Computed values

[r²SCAN+rVV10] clean Ir(111), C atom (in C2H5; bonded to 3 H and C) of reacted ZnEt2 (split into C2H5Zn (on Ir) and C2H5 (on Ir)), coverage 0.98 × 10¹⁴ cm⁻² (remark: other products may be lower): bond length d(C-H) = 1.10 Å, r(C-C) = 1.51 Å, Δz above the uppermost heavy atom of the adsorbate-free surface = 2.9 Å